First-principles data

With r2SCAN, we obtain for Zr2PdAu3Al2 (#156) a volume of 18.1 Å³ per atom.